First-principles data

DFT (r2SCAN) gives HfNiTi4 in #123 an imaginary dielectric function ε2 (interband only) at 0.5 eV of 84, an imaginary dielectric function ε2 (interband only) at 0.75 eV of 63, an imaginary dielectric function ε2 (interband only) at 1 eV of 51, an imaginary dielectric function ε2 (interband only) at 1.25 eV of 41, an imaginary dielectric function ε2 (interband only) at 1.5 eV of 32 and an imaginary dielectric function ε2 (interband only) at 2 eV of 17. DFT (r2SCAN) gives HfPd5In2 in I4/mmm an imaginary dielectric function ε2 (interband only) at 0.5 eV of 21, an imaginary dielectric function ε2 (interband only) at 0.75 eV of 24, an imaginary dielectric function ε2 (interband only) at 1 eV of 27, an imaginary dielectric function ε2 (interband only) at 1.25 eV of 29, an imaginary dielectric function ε2 (interband only) at 1.5 eV of 19 and an imaginary dielectric function ε2 (interband only) at 2 eV of 24. DFT (r2SCAN) predicts that CeCm4N5 in R-3m has an imaginary dielectric function ε2 (interband only) at 0.5 eV of 16, an imaginary dielectric function ε2 (interband only) at 0.75 eV of 8.9, an imaginary dielectric function ε2 (interband only) at 1 eV of 7.5, an imaginary dielectric function ε2 (interband only) at 1.25 eV of 8.8, an imaginary dielectric function ε2 (interband only) at 1.5 eV of 8.9 and an imaginary dielectric function ε2 (interband only) at 2 eV of 7.7. DFT (r2SCAN) gives Pd3Y in #194 an imaginary dielectric function ε2 (interband only) at 3 eV of 20 and an imaginary dielectric function ε2 (interband only) at 5 eV of 7.7. DFT (r2SCAN) predicts that ordered CaPt2Ga0.5Al1.5 in #115 has an imaginary dielectric function ε2 (interband only) at 3 eV of 7.0 and an imaginary dielectric function ε2 (interband only) at 5 eV of 5.7. DFT (r2SCAN) predicts that Sb2SiTa4 in #140 has an imaginary dielectric function ε2 (interband only) at 3 eV of 15 and an imaginary dielectric function ε2 (interband only) at 5 eV of 13. DFT (r2SCAN) gives Au12Ca in #139 an imaginary dielectric function ε2 (interband only) at 3 eV of 8.7 and an imaginary dielectric function ε2 (interband only) at 5 eV of 5.3. DFT (r2SCAN) gives Al2Ni3Si in #65 an imaginary dielectric function ε2 (interband only) at 0.5 eV of 21, an imaginary dielectric function ε2 (interband only) at 0.75 eV of 21, an imaginary dielectric function ε2 (interband only) at 1 eV of 16, an imaginary dielectric function ε2 (interband only) at 1.25 eV of 16, an imaginary dielectric function ε2 (interband only) at 1.5 eV of 21 and an imaginary dielectric function ε2 (interband only) at 2 eV of 15. r2SCAN+rVV10 predicts that Se2V in #166 has an imaginary dielectric function ε2 (interband only) at 0.5 eV of 16, an imaginary dielectric function ε2 (interband only) at 0.75 eV of 9.0, an imaginary dielectric function ε2 (interband only) at 1 eV of 13, an imaginary dielectric function ε2 (interband only) at 1.25 eV of 18, an imaginary dielectric function ε2 (interband only) at 1.5 eV of 15 and an imaginary dielectric function ε2 (interband only) at 2 eV of 11. DFT (r2SCAN) predicts that La2P3Pt6 in #141 has an imaginary dielectric function ε2 (interband only) at 0.5 eV of 54, an imaginary dielectric function ε2 (interband only) at 0.75 eV of 29, an imaginary dielectric function ε2 (interband only) at 1 eV of 21, an imaginary dielectric function ε2 (interband only) at 1.25 eV of 18, an imaginary dielectric function ε2 (interband only) at 1.5 eV of 18 and an imaginary dielectric function ε2 (interband only) at 2 eV of 16. DFT (r2SCAN) gives Au4Bi2GaSb in #10 an imaginary dielectric function ε2 (interband only) at 0.5 eV of 165, an imaginary dielectric function ε2 (interband only) at 0.75 eV of 95, an imaginary dielectric function ε2 (interband only) at 1 eV of 51, an imaginary dielectric function ε2 (interband only) at 1.25 eV of 36, an imaginary dielectric function ε2 (interband only) at 1.5 eV of 30 and an imaginary dielectric function ε2 (interband only) at 2 eV of 21. DFT (r2SCAN) gives SrCo2AsP in I4mm an imaginary dielectric function ε2 (interband only) at 3 eV of 6.1 and an imaginary dielectric function ε2 (interband only) at 5 eV of 7.8. DFT (r2SCAN) predicts that InPdYZn in #216 has an imaginary dielectric function ε2 (interband only) at 3 eV of 10 and an imaginary dielectric function ε2 (interband only) at 5 eV of 10. DFT (r2SCAN) gives NbP2Ru3 in #26 an imaginary dielectric function ε2 (interband only) at 0.5 eV of 32, an imaginary dielectric function ε2 (interband only) at 0.75 eV of 27, an imaginary dielectric function ε2 (interband only) at 1 eV of 27, an imaginary dielectric function ε2 (interband only) at 1.25 eV of 32, an imaginary dielectric function ε2 (interband only) at 1.5 eV of 39 and an imaginary dielectric function ε2 (interband only) at 2 eV of 32. DFT (r2SCAN) predicts that Nb6RhPd in Pm-3 has an imaginary dielectric function ε2 (interband only) at 3 eV of 15 and an imaginary dielectric function ε2 (interband only) at 5 eV of 13. DFT (r2SCAN) gives Ca8Rh2Sn in #12 an imaginary dielectric function ε2 (interband only) at 3 eV of 8.8 and an imaginary dielectric function ε2 (interband only) at 5 eV of 4.0.